First-principles data

transition-state theory on HSE06-D3(BJ)//r2SCAN+rVV10 predicts that the reaction Ru(tmm)(CO)3 → Ru(tmm)(CO)2* + CO (Ru(tmm)(CO)3 = tricarbonyl(trimethylenemethane)ruthenium) at a full inhibitor layer of phenol (bound by phenol + OH* → C6H5O* + H2O; 4.1 per nm²), less one molecule per cell, on a-SiO$_2$ (4.1 OH/nm²) (1.45 nm² periodic slab, gas held at 10 Pa) (remark: not checked against measurements; a product has no bond to the surface, and might desorb; from a constrained structure, not a true saddle; one patch of a glass that a learned potential made; the constraint may raise the top; the slab has a lower form; with estimated vibrations) has a log10 of the net rate per site in s⁻¹, ignoring competing reactions (150 °C) of -28.7, a log10 of the net rate per site in s⁻¹, ignoring competing reactions (250 °C) of -23.6 and a log10 of the net rate per site in s⁻¹, ignoring competing reactions (350 °C) of -20.1.
transition-state theory on r2SCAN+rVV10 gives the reaction Ru(chd)(CO)3 → Ru(chd)(CO)2* + CO* (Ru(chd)(CO)3 = tricarbonyl(1,3-cyclohexadiene)ruthenium) at a full inhibitor layer of 3-hexyne (bound by hexyne → C6H9* + ½ H2; 2.7 per nm²) on bare Cu(111) surface (1.48 nm² periodic slab, gas held at 10 Pa) (remark: not checked against measurements; the product can fall back, so it assumes a further step that takes 1 s; with estimated vibrations) a log10 of the net rate per site in s⁻¹, ignoring competing reactions (150 °C) of -15.3, a log10 of the net rate per site in s⁻¹, ignoring competing reactions (250 °C) of -15.0 and a log10 of the net rate per site in s⁻¹, ignoring competing reactions (350 °C) of -14.9.
transition-state theory on rev-vdW-DF2//r2SCAN+rVV10 predicts that the reaction CoCp(CO)2 → Co(C5H5)(CO)* + CO* (CoCp(CO)2 = dicarbonyl(cyclopentadienyl)cobalt) at a full inhibitor layer of (dimethylamino)trimethylsilane (bound by SiMe3(NMe2) → SiC5H14N* + ½ H2; 2.0 per nm²) on bare Co(0001) surface (1.47 nm² periodic slab, gas held at 10 Pa) (remark: not checked against measurements; from a constrained structure, not a true saddle; the product can fall back, so it assumes a further step that takes 1 s; with estimated vibrations) has a log10 of the net rate per site in s⁻¹, ignoring competing reactions (150 °C) of 1.5, a log10 of the net rate per site in s⁻¹, ignoring competing reactions (250 °C) of 1.2 and a log10 of the net rate per site in s⁻¹, ignoring competing reactions (350 °C) of -0.5.
transition-state theory on optB88-vdW//r2SCAN+rVV10 gives the reaction C3H9OSi* + H* → C3H10OSi at a full inhibitor layer of (dimethylamino)trimethylsilane (bound by SiMe3(NMe2) + H* → SiC3H9* + C2H7N; 2.5 per nm²) on disordered RuO$_2$ adlayer on Ru(0001) with surface OH coverage of 3.8 per nm² (model of native RuOx on Ru) (in-plane cell area 1.57 nm²) (remark: r2SCAN+rVV10 missed its lab check on layers' densities and losses; its electronic state is in doubt; one patch of a glass that a learned potential made; the loss may only thin the layer) a log10 of the net rate per site in s⁻¹, ignoring competing reactions (150 °C) of -1.9, a log10 of the net rate per site in s⁻¹, ignoring competing reactions (250 °C) of 2.2, a log10 of the net rate per site in s⁻¹, ignoring competing reactions (350 °C) of 4.9 and a log10 of the net rate per site in s⁻¹, ignoring competing reactions (450 °C) of 6.8.
transition-state theory on optB88-vdW//r2SCAN+rVV10 predicts that the reaction Ru(EtCp)(NC4H4) → C11H12NRu* + H* (by C-H scission, on the surface's metal atoms; Ru(EtCp)(NC4H4) = (ethylcyclopentadienyl)(pyrrolyl)ruthenium) at a full inhibitor layer of aniline (bound by aniline → C6H6N* + ½ H2; 4.5 per nm²) on clean TiN(100) surface (1.78 nm² periodic slab, gas held at 10 Pa) (remark: not checked against measurements; from a constrained structure, not a true saddle; its electronic state is in doubt; the final products' energy is unknown; the inhibitors move aside, over an unknown barrier; with estimated vibrations) has a log10 of the net rate per site in s⁻¹, ignoring competing reactions (150 °C) of -48.1, a log10 of the net rate per site in s⁻¹, ignoring competing reactions (250 °C) of -39.1 and a log10 of the net rate per site in s⁻¹, ignoring competing reactions (350 °C) of -33.0.
transition-state theory on ωB97M-V//r2SCAN+rVV10 predicts that the reaction C7H18NO3Si* + H* → C7H19NO3Si at a full inhibitor layer of (3-aminopropyl)triethoxysilane (bound by APTES + H* → SiC7H18NO2* + C2H6O; 1.7 per nm²) on a-HfO$_2$ (6.7 OH/nm²) (in-plane cell area 1.19 nm²) (remark: r2SCAN+rVV10 missed its lab check on layers' densities and losses; one patch of a glass that a learned potential made; the loss may only thin the layer; the reference surface relaxed to a lower form) has a log10 of the net rate per site in s⁻¹, ignoring competing reactions (150 °C) of -27.8, a log10 of the net rate per site in s⁻¹, ignoring competing reactions (250 °C) of -18.1, a log10 of the net rate per site in s⁻¹, ignoring competing reactions (350 °C) of -11.6 and a log10 of the net rate per site in s⁻¹, ignoring competing reactions (450 °C) of -6.9.
transition-state theory on rev-vdW-DF2//r2SCAN+rVV10 predicts that the reaction [C4H12NSi]* + Hf(NMe2)4 → NMe2* + [C4H12NSi]Hf(NMe2)3* (Hf(NMe2)4 = tetrakis(dimethylamido)hafnium) at a full inhibitor layer of (dimethylamino)trimethylsilane (bound by SiMe3(NMe2) → SiC4H12N* + CH3*; 1.1 per nm²) on bare WC(0001) with W termination (0.88 nm² periodic slab, gas held at 10 Pa) (remark: not checked against measurements; from a constrained structure, not a true saddle; the final products' energy is unknown; with estimated vibrations) has a log10 of the net rate per site in s⁻¹, ignoring competing reactions (150 °C) of -36.6, a log10 of the net rate per site in s⁻¹, ignoring competing reactions (250 °C) of -31.0 and a log10 of the net rate per site in s⁻¹, ignoring competing reactions (350 °C) of -27.1.
transition-state theory on ωB97M-V//r2SCAN+rVV10 gives the reaction Mo(NtBu)2(NMe2)* + H2 → MoH(NtBu)2* + HNMe2 (with further changes of bonds) on surface product of (t-BuN)2Mo(NMe2)2 + O-H* → O-Mo(N-t-Bu)2(NMe2)* + NHMe2 on a-TiO$_2$ with 4.1 OH sites per square nanometer (1.46 nm² periodic slab, gas held at 10 Pa) (remark: not checked against measurements; one patch of a glass that a learned potential made; other bonds change too; the precursor's own reaction is doubtful) a log10 of the net rate per site in s⁻¹, ignoring competing reactions (150 °C) of -1.4, a log10 of the net rate per site in s⁻¹, ignoring competing reactions (250 °C) of -0.7, a log10 of the net rate per site in s⁻¹, ignoring competing reactions (350 °C) of -0.3 and a log10 of the net rate per site in s⁻¹, ignoring competing reactions (450 °C) of 0.0.
transition-state theory on optB88-vdW//r2SCAN+rVV10 gives the reaction MoO2(acac)2 → C10H13MoO6* + H* (by C-H scission; MoO2(acac)2 = bis(acetylacetonato)dioxomolybdenum) at a full inhibitor layer of (dimethylamino)trimethylsilane (bound by SiMe3(NMe2) → SiC5H14N* + ½ H2; 2.0 per nm²), less one molecule per cell, on bare W(110) surface (1.48 nm² periodic slab, gas held at 10 Pa) (remark: not checked against measurements; with estimated vibrations) a log10 of the net rate per site in s⁻¹, ignoring competing reactions (150 °C) of 4.2, a log10 of the net rate per site in s⁻¹, ignoring competing reactions (250 °C) of 4.1 and a log10 of the net rate per site in s⁻¹, ignoring competing reactions (350 °C) of 4.1.
transition-state theory on optB88-vdW//r2SCAN+rVV10 gives the reaction Si-H* + Hf(MeCp)2Me(OMe) → Si-OMe* + HfH(MeCp)2Me (Hf(MeCp)2Me(OMe) = methoxo(methyl)bis(methylcyclopentadienyl)hafnium) on H-passivated 4H-SiC(0001) with one H atom per top-layer Si (0.98 nm² periodic slab, gas held at 10 Pa) (remark: r2SCAN+rVV10 missed its lab check on sticking probabilities; a lower path may exist; on the hexagonally stacked one of this polytype's two terraces; with estimated vibrations) a log10 of the net rate per site in s⁻¹, ignoring competing reactions (150 °C) of -27.4, a log10 of the net rate per site in s⁻¹, ignoring competing reactions (250 °C) of -23.2, a log10 of the net rate per site in s⁻¹, ignoring competing reactions (350 °C) of -20.3 and a log10 of the net rate per site in s⁻¹, ignoring competing reactions (450 °C) of -18.2.
transition-state theory on r2SCAN+rVV10 predicts that the reaction [C4H9O3P]H* + Hf(NMe2)4 → [C4H9O3P]Hf(NMe2)3* + HNMe2 (Hf(NMe2)4 = tetrakis(dimethylamido)hafnium) at a full inhibitor layer of butylphosphonic acid (bound by BuPO3H2 → PC4H10O3* + ½ H2; 4.8 per nm²), less one molecule per cell, on bare Pt(111) surface (1.67 nm² periodic slab, gas held at 10 Pa) (remark: not checked against measurements; an upper limit; the reference layer relaxed to a lower form; with estimated vibrations) has a log10 of the net rate per site in s⁻¹, ignoring competing reactions (150 °C) of 4.1, a log10 of the net rate per site in s⁻¹, ignoring competing reactions (250 °C) of 4.1 and a log10 of the net rate per site in s⁻¹, ignoring competing reactions (350 °C) of 4.0.
transition-state theory on ωB97M-V//r2SCAN+rVV10 predicts that the reaction Ru(C6H6)(chd·H)* + H2 → RuH(C6H6)* + chd·H2 on amorphous WO3 with 4.1 OH per nm² (a model of tungsten's native oxide), carrying the product of O-H* + Ru(C6H6)(chd) → O-Ru(C6H6)(chd·H)* (1.46 nm² cell, gas at 10 Pa) (remark: not checked against measurements; a lower path may exist; one patch of a glass that a learned potential made; other bonds change too; with estimated vibrations) has a log10 of the net rate per site in s⁻¹, ignoring competing reactions (150 °C) of -1.3, a log10 of the net rate per site in s⁻¹, ignoring competing reactions (250 °C) of -0.3, a log10 of the net rate per site in s⁻¹, ignoring competing reactions (350 °C) of 0.5 and a log10 of the net rate per site in s⁻¹, ignoring competing reactions (450 °C) of 1.1.
transition-state theory on rev-vdW-DF2//r2SCAN+rVV10 gives the reaction O-[C6H11]* + Ru(EtCp)2 → O-Ru(EtCp)* + [C6H11]EtCp (Ru(EtCp)2 = bis(ethylcyclopentadienyl)ruthenium) at a full inhibitor layer of 3-hexyne (bound by hexyne + H* → C6H11*; 2.8 per nm²) on Cu$_2$O(100) with 5.6 bridging OH/nm² (model of native copper oxide) (1.43 nm² periodic slab, gas held at 10 Pa) (remark: not checked against measurements; from a constrained structure, not a true saddle; the final products' energy is unknown; with estimated vibrations) a log10 of the net rate per site in s⁻¹, ignoring competing reactions (150 °C) of -53.2, a log10 of the net rate per site in s⁻¹, ignoring competing reactions (250 °C) of -43.1 and a log10 of the net rate per site in s⁻¹, ignoring competing reactions (350 °C) of -36.2.
transition-state theory on HSE06-D3(BJ)//r2SCAN+rVV10 predicts that the reaction O-[C3H9Si]* + MoCl5 → O-MoCl4* + [C3H9Si]Cl at a full inhibitor layer of (dimethylamino)trimethylsilane (bound by SiMe3(NMe2) + H* → SiC3H9* + C2H7N; 2.7 per nm²), less one molecule per cell, on amorphous MoO$_3$ surface bearing 4.1 OH groups per square nanometer, a model of the native oxide on Mo metal (1.46 nm² periodic slab, gas held at 10 Pa) (remark: not checked against measurements; a product has no bond to the surface, and might desorb; a surface atom is drawn up, over an unknown barrier; its electronic state is in doubt; may be too low, as electrons probably enter the slab's coarsely sampled conduction band; one patch of a glass that a learned potential made; other bonds change too; with estimated vibrations) has a log10 of the net rate per site in s⁻¹, ignoring competing reactions (250 °C) of -18.5, a log10 of the net rate per site in s⁻¹, ignoring competing reactions (400 °C) of -14.5 and a log10 of the net rate per site in s⁻¹, ignoring competing reactions (550 °C) of -11.9.
transition-state theory on rev-vdW-DF2//r2SCAN+rVV10 predicts that the reaction RuCp2 → C10H9Ru* + H* (by C-H scission, on the surface's metal atoms; RuCp2 = bis(cyclopentadienyl)ruthenium) on Mo(110) with a (2×1) array of threefold-coordinated O adatoms at a coverage of 0.5 ML (1.12 nm² periodic slab, gas held at 10 Pa) (remark: this method missed its lab check on sticking probabilities; assumes that the H is carried off) has a log10 of the net rate per site in s⁻¹, ignoring competing reactions (150 °C) of -0.5, a log10 of the net rate per site in s⁻¹, ignoring competing reactions (250 °C) of -0.4, a log10 of the net rate per site in s⁻¹, ignoring competing reactions (350 °C) of -0.3 and a log10 of the net rate per site in s⁻¹, ignoring competing reactions (450 °C) of -0.2.
transition-state theory on rev-vdW-DF2//r2SCAN+rVV10 gives the reaction O-[C8H11O2Si]* + MoCl5 → O-MoCl4* + [C8H11O2Si]Cl at a full inhibitor layer of trimethoxy(phenyl)silane (bound by SiPh(OMe)3 + H* → SiC8H11O2* + CH4O; 1.8 per nm²) on a-Al$_2$O$_3$ (7.2 OH/nm²) (1.11 nm² periodic slab, gas held at 10 Pa) (remark: not checked against measurements; a product has no bond to the surface, and might desorb; an unconfirmed saddle; one patch of a glass that a learned potential made; other bonds change too; the separated products may be too high; the slab has a lower form; with estimated vibrations) a log10 of the net rate per site in s⁻¹, ignoring competing reactions (250 °C) of -3.2, a log10 of the net rate per site in s⁻¹, ignoring competing reactions (400 °C) of -2.7 and a log10 of the net rate per site in s⁻¹, ignoring competing reactions (550 °C) of -2.4.